Computed values

Compound & Space group & Case & Method & Result \\
\hline
Ti3Se2S4 & C2/m & - & r²SCAN+D3(BJ) & density of electronic states g(E) within roughly 0.2 eV on either side of the Fermi level 0.109 states/eV per atom \\
NbRu2In & Fm-3m & - & RPA@r²SCAN & formation energy per atom -0.36 eV per atom \\
CaMgSe2 & P4/mmm & -1.5% biaxial strain in the (100) plane & PET-OMAD-S+D3(BJ) (machine-learned potential) & total energy per atom referenced to zero strain 4.058 meV atom⁻¹; average in-plane stress (σxx + σyy)/2 (tensile > 0) -2.020 GPa \\
La2Cu & Pnnm & - & r²SCAN+SOC & density of electronic states g(E) within roughly 0.4 eV on either side of the Fermi level 1.444 states/eV per atom \\